DFT (r2SCAN) gives tetragonal La2Sc2As2O [No. 139] a 11 component of the elastic stiffness tensor in Voigt notation of 181 GPa, a 12 component of the elastic stiffness tensor in Voigt notation of 75.5 GPa, a 13 component of the elastic stiffness tensor in Voigt notation of 54.1 GPa, a 33 component of the elastic stiffness tensor in Voigt notation of 124 GPa, a 44 component of the elastic stiffness tensor in Voigt notation of 42.0 GPa and a 66 component of the elastic stiffness tensor in Voigt notation of 79.6 GPa.
DFT (r2SCAN) gives orthorhombic Ba4TiIrO8 [No. 65] a Ba 5p electron count per atom (filled states) of 5.9, a band center ε_5p − E_VBM of occupied Ba states of -11.98 eV, a Ti 3d electron count per atom (filled states) of 2.0, a band center ε_3d − E_VBM of occupied Ti states of -4.07 eV, an Ir 5d electron count per atom (filled states) of 6.7 and a band center ε_5d − E_VBM of occupied Ir states of -3.59 eV.
DFT (r2SCAN) gives rhombohedral CsPuO2 [No. 166] a total magnetic moment per atom of 1.25 Bohr magnetons per atom.
r²SCAN+U gives monoclinic RbNpTiO5 [No. 15] a Rb 4p electron count per atom (filled states) of 6.0, a band center ε_4p − E_VBM of occupied Rb states of -9.25 eV, a Np 6d electron count per atom (filled states) of 1.5, a band center ε_6d − E_VBM of occupied Np states of -3.82 eV, a Np 5f electron count per atom (filled states) of 3.6 and a band center ε_5f − E_VBM of occupied Np states of -1.70 eV.
DFT (r2SCAN) predicts that orthorhombic ScMoB2 [No. 26] has a Mo quadrupolar coupling constant C_Q (absolute value) of 4.00 MHz and a highest Mo NQR frequency of 1.17 MHz.
r²SCAN+rVV10 predicts that Ba2AuZn [R3m] has a nearest-neighbour bond length d(Au–Zn) of 2.68 Å, a nearest-neighbour bond length d(Ba–Au) of 3.40 Å and a nearest-neighbour bond length d(Ba–Zn) of 3.40 Å.
DFT (r2SCAN) gives orthorhombic CsRbPd2O4 [No. 38] a Rb quadrupolar coupling constant C_Q (absolute value) of 8.66 MHz and a highest Rb NQR frequency of 4.57 MHz.
r²SCAN+rVV10 predicts that K2HoBiS4 [P2/m] has an E(VB) − E(VB−1) of 0.53 eV.